First-principles data

ordered In0.25Ga0.5Al0.25P (P-4m2, #115), neutral In antisite on the Ga site (In(Ga)), relative to the pure elements, supercell of 32 atoms by DFT (LDA) (remark: doubtful: it includes the strain energy of another functional's geometry) => formation energy 0.40 eV
MoAsI (P6_3mc, #186), neutral I antisite on the As site (I(As)), relative to the pure elements, supercell of 24 atoms by PET-MAD-S 1.6 (machine-learned potential) (remark: doubtful: it includes the strain energy of another functional's geometry) => formation energy 0.61 eV
SnSi2Ge3 (Cm, #8), neutral Sn interstitial (Sn(i)), relative to the pure elements, supercell of 36 atoms by DFT-PBE (remark: doubtful) => formation energy 2.98 eV
ordered Si0.5Ge0.5 (P1, #1), neutral O in an interstitial position (O(i)), Si-rich limit, 32-atom supercell by DFT-PBEsol (remark: doubtful) => formation energy -2.71 eV
ZnTe (F-43m), neutral Te-on-Zn antisite, 32-atom cell, Te-rich by DFT-r2SCAN => formation energy 1.88 eV
ordered W0.5Mo0.5S0.25Se1.75 (P3m1, #156), neutral Se antisite on the W site (Se(W)) (next to 6 Se), relative to the pure elements, supercell of 36 atoms by DFT-PBE (remark: doubtful: it includes the strain energy of another functional's geometry) => formation energy 4.92 eV
MgSn2O3 (P2_1/m, #11), neutral Mg antisite on the Sn site (Mg(Sn)) (site 1 of 2), relative to the pure elements, supercell of 24 atoms by PBEsol+D3(BJ) (remark: doubtful: it includes the strain energy of another functional's geometry) => formation energy -1.80 eV
Mo2SSe3 (P3m1), neutral S-on-Mo antisite (next to 3 S and 3 Se), 24-atom cell, from the pure elements by PBE+D3(BJ) => formation energy 5.58 eV
ordered In0.5Ga0.5 (Pm-3m, #221), neutral In monovacancy (V(In)), Ga-rich limit, 32-atom supercell by DFT-PBEsol (remark: doubtful) => formation energy 0.14 eV
NbMoSe4 (P-6m2), neutral Se vacancy (next to 3 Nb), 24-atom cell, from the pure elements by PBE+D3(BJ) => formation energy 2.60 eV
CuPt-ordered Ga0.5Al0.5As, neutral As monovacancy (V(As)) (next to 1 Al and 3 Ga), relative to the pure elements, supercell of 28 atoms by LAK (remark: doubtful: it includes the strain energy of another functional's geometry) => formation energy 4.03 eV
Cd2Sn3O8 (C2/m, #12), neutral Cd monovacancy (V(Cd)), relative to the pure elements, supercell of 26 atoms by DFT (LDA) (remark: doubtful: it includes the strain energy of another functional's geometry) => formation energy 6.42 eV
ordered Ge0.0625Si0.9375 (Cm, #8), neutral Si monovacancy (V(Si)) (site 8 of 15), Si-rich limit, 48-atom supercell by DFT-r2SCAN => formation energy 3.18 eV
spinel magnesium gallate (Fd-3m, #227), neutral O interstitial (O(i)), relative to the pure elements, supercell of 28 atoms by revPBE (remark: doubtful: it includes the strain energy of another functional's geometry) => formation energy 2.82 eV
ordered SnS1.5Se0.5 (P3m1, #156), neutral S monovacancy (V(S)) (site 5 of 6), relative to the pure elements, supercell of 36 atoms by DFT (LDA) (remark: doubtful: it includes the strain energy of another functional's geometry) => formation energy 1.46 eV
aluminum nitride (I4/mmm, #139), neutral O in an interstitial position (O(i)), -2% biaxial (001) strain, 32-atom supercell, N-rich conditions by DFT (LDA) (remark: doubtful: it includes the strain energy of another functional's geometry) => formation energy 1.78 eV
NbWS2Se2 (P3m1), neutral W vacancy, 24-atom cell, from the pure elements by DFT (LDA) (remark: doubtful: it includes the strain energy of another functional's geometry) => formation energy 5.12 eV
ordered Ge0.1Si0.9 (R3m, #160), neutral Si antisite on the Ge site (Si(Ge)), Si-rich limit, 40-atom supercell by DFT (LDA) (remark: doubtful: it includes the strain energy of another functional's geometry) => formation energy 0.14 eV
SnBi4Te7 (P-3m1), neutral Bi-on-Te antisite (site 1 of 4), 36-atom cell, from the pure elements by DFT (LDA) => formation energy 1.11 eV
Ti5Ga4 (P6_3/mcm, #193), neutral Ti monovacancy (V(Ti)) (14-fold site), Ga-rich limit, 36-atom supercell by DFT-r2SCAN => formation energy 1.69 eV
BiSbSe3 (R3m), neutral Bi-on-Sb antisite, under -0.5% of biaxial strain in the (0001) plane, 35-atom cell, from the pure elements by PET-MAD-S 1.6+D3(BJ) (machine-learned potential) => formation energy -0.44 eV
MnFe7N2 (P4/mmm, #123), neutral Fe antisite on the N site (Fe(N)), relative to the pure elements, supercell of 40 atoms by MACE-MPA-0 (machine-learned potential) => formation energy 5.47 eV
WTi3O8 (Cmmm, #65), neutral O monovacancy (V(O)) (site 3 of 3), relative to the pure elements, supercell of 24 atoms by DFT-PBEsol => formation energy 5.71 eV
ordered Ge0.5Si2.5N4 (Pm, #6), neutral N monovacancy (V(N)) (site 2 of 8), relative to the pure elements, supercell of 28 atoms by DFT-PBE (remark: doubtful) => formation energy 4.18 eV